First-principles data

According to DFT-LDA, Ni₂Cu₅ in R-3m (+2.4% equibiaxial strain in (0001)) has a lattice constant a of 2.523 Å, a lattice constant c of 41.72 Å, a density of 9.426 g/cm³, a mean distance to the nearest neighbour of 2.452 Å, a shortest distance from Cu to its first shell of neighbours of 2.446 Å and a longest distance from Cu to its first shell of neighbours of 2.523 Å.
According to GGA-PBEsol, CuZr in Cm (+2% equibiaxial strain in (010)) has a lattice constant a of 6.527 Å, a lattice constant b of 7.990 Å, a density of 7.466 g/cm³, a mean distance to the nearest neighbour of 2.610 Å and a strain normal to the (010) plane of -2.076 %. Experimentally, unstrained CuZr (amorphous) has a density of 7.3 g/cm³.
According to DFT-LDA, InCuO in Cmme has a lattice constant a of 5.868 Å, a lattice constant b of 8.499 Å, a lattice constant c of 3.903 Å, a density of 6.632 g/cm³ and a mean distance to the nearest neighbour of 1.971 Å.
According to GGA-PBE, Ga5PAs4 in R3m has a lattice constant a of 4.030 Å, a lattice constant c of 49.35 Å, a density of 4.876 g/cm³, a mean distance to the nearest neighbour of 2.454 Å, a shortest distance from P to its first shell of neighbours of 2.389 Å and a longest distance from P to its first shell of neighbours of 2.443 Å.
At the r²SCAN level, Sn₂Ge₂Se₃Te in P4/mmm shows a lattice constant a of 5.907 Å, a lattice constant c of 5.963 Å, a density of 5.963 g/cm³ and a mean distance to the nearest neighbour of 2.954 Å.
According to GGA-PBEsol, InAlAsBi in Pmm2 has a lattice constant a of 4.342 Å, a lattice constant b of 4.413 Å, a lattice constant c of 6.223 Å, a density of 5.929 g/cm³, a mean distance to the nearest neighbour of 2.611 Å and a shortest distance from Bi to its first shell of neighbours of 2.714 Å.
At the GGA-PBEsol level, AgAlPt₃O₈ in R3m (+1% equibiaxial strain in (0001)) shows a lattice constant a of 6.167 Å, a lattice constant c of 14.00 Å, a density of 9.164 g/cm³, a mean distance to the nearest neighbour of 2.005 Å, a shortest distance from Al to its first shell of neighbours of 1.956 Å and a longest distance from Al to its first shell of neighbours of 2.162 Å.
At the GGA-PBEsol level, HfTiN₂ in C2 shows a lattice constant a of 5.356 Å, a lattice constant b of 9.278 Å, a lattice constant c of 5.351 Å, a density of 10.11 g/cm³, a mean distance to the nearest neighbour of 2.150 Å and a β of the conventional cell of 109.4 °.
At the GGA-PBEsol level, In₃GaAl₂N₆ in Cm (-1.2% equibiaxial strain in (001)) shows a lattice constant a of 12.09 Å, a lattice constant b of 3.278 Å, a lattice constant c of 8.016 Å, a density of 5.966 g/cm³, a mean distance to the nearest neighbour of 1.974 Å and a shortest distance from In to its first shell of neighbours of 2.075 Å.
At the GGA-PBE level, ZnLa₂P₂Te in P-6m2 (-0.75% equibiaxial strain in (0001)) shows a lattice constant a of 4.561 Å, a lattice constant c of 11.11 Å, a density of 4.421 g/cm³, a mean distance to the nearest neighbour of 2.635 Å, a shortest distance from P to its first shell of neighbours of 2.213 Å and a longest distance from P to its first shell of neighbours of 2.213 Å.
At the GGA-PBE level, rhombohedral FeF₃ (+3% equibiaxial strain in (0001)) (remark: doubtful) shows a lattice constant a of 5.581 Å, a lattice constant c of 13.23 Å, a shortest distance from Fe to its first shell of neighbours of 1.952 Å, a longest distance from Fe to its first shell of neighbours of 1.952 Å and a strain normal to the (0001) plane of -1.812 %. As measured, unstrained FeF3 (VF3 type, R-3c) has a = 5.21, c = 13.32 Å.
According to r²SCAN, InGaAl₂N₄ in P-6m2 has a lattice constant a of 3.453 Å, a lattice constant c of 8.965 Å, a density of 5.282 g/cm³, a mean distance to the nearest neighbour of 1.994 Å, a shortest distance from In to its first shell of neighbours of 1.994 Å and a longest distance from In to its first shell of neighbours of 1.994 Å.
At the GGA-PBE level, Mn6IrNiN2 in Fm-3m shows a lattice constant a of 7.724 Å, a density of 8.770 g/cm³ and a mean distance to the nearest neighbour of 2.091 Å.
According to GGA-PBEsol, CdHgZnSe₃ in Imm2 has a lattice constant a of 4.193 Å, a lattice constant b of 4.199 Å, a lattice constant c of 18.00 Å, a density of 6.447 g/cm³ and a mean distance to the nearest neighbour of 2.551 Å.
According to r²SCAN+D3(BJ), CuSn₂ZnO₄ in P4mm has a lattice constant a of 3.813 Å, a lattice constant c of 7.792 Å, a density of 6.309 g/cm³, a mean distance to the nearest neighbour of 2.034 Å, a shortest distance from O to its first shell of neighbours of 1.936 Å and a longest distance from O to its first shell of neighbours of 2.191 Å.
According to PBE+D3(BJ), W₄Se₇Te in P3m1 (-3.6% equibiaxial strain in (0001)) has a lattice constant a of 3.186 Å, a lattice constant c of 26.20 Å, a density of 10.21 g/cm³, a mean distance to the nearest neighbour of 2.532 Å, a shortest distance from Se to its first shell of neighbours of 2.511 Å and a longest distance from Se to its first shell of neighbours of 2.519 Å.